[r2SCAN+SOC] PrTiGe in P4/nmm, no. 129: largest local magnetic moment (spin contribution) = 2.133 μ_B, maximum absolute site-resolved orbital moment m_orb = 0.449 μ_B
[r2SCAN+D3(BJ)] GeSeTe in P1: volume per atom = 30.1 Å3/atom